Simulation summary

Task: estimate the HSE06 result for the V-Zn-Pt compound VZnPt7 (space group Imm2).
Answer: near-Fermi-level density of states (DOS, window half-width ≈ 0.4 eV) 0.496 states/eV per atom and alloy formation enthalpy from the I4/mmm parent compounds VZn8 and VPt8 -148.4 meV per atom

Q: What does PBEsol give for ZrPtGe (space group P63mc)?
A: The near-Fermi-level density of states (DOS, window half-width ≈ 0.4 eV) is 0.261 states/eV per atom.

Q: What does r2SCAN+SOC give for cubic Ti2C?
A: The near-Fermi-level density of states (DOS, window half-width ≈ 0.4 eV) is 0.489 states/eV per atom.

Task: estimate the HSE03 result for a Hg-on-Al substitution (site 1 of 3) in Pt-Ni-Al compound Pt2NiAl3 (space group P-4m2) (1/12 substitution).
Answer: near-Fermi-level density of states (DOS, window half-width ≈ 0.4 eV) 0.378 states/eV per atom

Task: estimate the HSE03 result for the Rh-Cu compound Rh3Cu (space group I4/mmm).
Answer: near-Fermi-level density of states (DOS, window half-width ≈ 0.4 eV) 0.831 states/eV per atom

Q: What does r2SCAN give for the Fe-Pd-Ni compound FePdNi3 (space group P-1)?
A: The near-Fermi-level density of states (DOS, window half-width ≈ 0.4 eV) is 0.787 states/eV per atom, the spin polarisation near the Fermi level is -63.63 % and the maximum local spin moment is 3.167 μB.

Q: What does HSE06 give for TiCo2Al5 (space group I4/mmm)?
A: The near-Fermi-level density of states (DOS, window half-width ≈ 0.4 eV) is 0.278 states/eV per atom.

Task: estimate the PBEsol result for Ir substituting for Cu in L12 PdCu3 (space group Pm-3m) (1 in 24).
Answer: near-Fermi-level density of states (DOS, window half-width ≈ 0.4 eV) 0.447 states/eV per atom